Computed values

crystal & case & method & remark & result \\
\hline
oxygen interstitial close to the amorphous HfO$_2$/amorphous InGaZnO$_4$ interface & in a-InGaZnO$_4$ 0.7 Å from interface 2, nearest neighbours 1 Hf + 1 In + 1 O when q = +1, 2 Hf + 1 In when q = -2 & r²SCAN & one site in one model; one charge is only metastable; the glass itself may hold the carrier; the defect moves or rebonds away from this site; the same calculation in HSE06 missed its lab check & transition level above valence band of amorphous InGaZnO4 (0/-2) 1.61 eV \\
C_O+H near the a-SiO$_2$/a-InGaZnO$_4$ interface (model 2) & at a depth of 1.9 Å in amorphous InGaZnO$_4$ from interface 1 & HSE & one site in one model; one charge is only metastable; the glass itself may hold the carrier; the passivant doesn't stay bonded at the defect; includes a wider rearrangement of the stack; an unsure charge correction; its depth differs with its charge; this method missed its lab check & transition level above valence band of amorphous InGaZnO4 (+7/+5) 3.23 eV; transition level above valence band of amorphous InGaZnO4 (+7/-1) 2.85 eV \\